Calculated properties

Within GGA-PBEsol, trigonal ZrNiAuAl [P-3m1] is found to have a mean atomic volume of 16.2 Å3/atom.